{"formula": "Sn2W3Mo3", "sg": "R-3, #148", "xc": "r²SCAN", "enthalpy of formation [eV atom⁻¹]": 0.22}
{"formula": "Cr2Mo2C3", "sg": "C2/m, #12", "case": "+1.5% [010] uniaxial strain, lateral dimensions fixed", "xc": "r²SCAN", "⟨dNN⟩ [angstrom]": 1.999, "min. C–1NN distance [angstrom]": 1.956, "first-shell C bond distance (max.) [angstrom]": 2.199}
{"formula": "In5FeZr6", "sg": "Immm, #71", "xc": "PET-OMat-S (machine-learned potential)", "average volume per atom [Å³/atom]": 21.3}
{"formula": "MoWTe4", "sg": "Amm2, #38", "xc": "r²SCAN+rVV10", "enthalpy of formation [eV atom⁻¹]": -0.18}